Calculations on K2LiAsI6 [#148] with r2SCAN+rVV10 yield an abs(C_Q) for Li of 0.0098 MHz, a highest-frequency Li NQR line of 0.0049 MHz, an EFG tensor eigenvalue V_zz for As of -0.37 ×10²¹ V/m², an EFG asymmetry parameter η at the As site of 0.00, an abs(C_Q) for As of 2.80 MHz and a highest-frequency As NQR line of 1.40 MHz.
With r2SCAN+U, we obtain for copper cobaltite [#141] an abs(C_Q) for Co of 13.9 MHz, a highest-frequency Co NQR line of 2.98 MHz, an EFG tensor eigenvalue V_zz for O of -1.51 ×10²¹ V/m², an EFG asymmetry parameter η at the O site of 0.96, an abs(C_Q) for O of 0.932 MHz and a highest-frequency O NQR line of 0.248 MHz.
With r2SCAN+rVV10, we obtain for Cs3OAt [P63/mmc] an abs(C_Q) for O of 0.827 MHz, a highest-frequency O NQR line of 0.248 MHz, an EFG tensor eigenvalue V_zz for At of 2.11 ×10²¹ V/m² and an EFG asymmetry parameter η at the At site of 0.00.
Calculations on Ti3Ta3N [#227] with r²SCAN yield an abs(C_Q) for N of 0.160 MHz and a highest-frequency N NQR line of 0.120 MHz.
With r²SCAN, we obtain for Ta4ZnSi [#124] an abs(C_Q) for Zn of 7.83 MHz, a highest-frequency Zn NQR line of 2.35 MHz, an EFG tensor eigenvalue V_zz for Si of 4.17 ×10²¹ V/m² and an EFG asymmetry parameter η at the Si site of 0.00.
With r2SCAN+rVV10, we obtain for C8H6Cl3NO [Pc] an abs(C_Q) for N of 3.70 MHz and a highest-frequency N NQR line of 3.15 MHz.
Calculations on C11H14ClNO [#2] with r2SCAN+rVV10 yield an abs(C_Q) for N of 3.62 MHz, a highest-frequency N NQR line of 2.95 MHz, an EFG tensor eigenvalue V_zz for Cl of 34.7 ×10²¹ V/m², an EFG asymmetry parameter η at the Cl site of 0.13, an abs(C_Q) for Cl of 68.5 MHz and a highest-frequency Cl NQR line of 34.3 MHz.
Calculations on Li2(O2)Br2 [#12] with r2SCAN+rVV10 yield an abs(C_Q) for Br of 21.7 MHz, a highest-frequency Br NQR line of 10.9 MHz, an EFG tensor eigenvalue V_zz for O of 14.5 ×10²¹ V/m², an EFG asymmetry parameter η at the O site of 0.05, an abs(C_Q) for O of 8.97 MHz and a highest-frequency O NQR line of 2.69 MHz.